Computed values

DFT-HSE06 run on monoclinic C9H13N5O5 [#4] finished: computed Eg^dir = 3.58 eV, computed band gap with SOC = 3.58 eV
DFT-r2SCAN run on Cd2P2O7 [P-1] finished: computed Eg^dir = 3.91 eV